{"formula": "SnBiAsS", "sg": "R3m", "xc": "HSE06 with spin-orbit coupling", "band gap with spin-orbit coupling in HSE06 [eV]": 0.00}
{"formula": "NaCaNi2H6", "sg": "Fm-3m", "xc": "r2SCAN", "net moment [μB/atom]": 0.0}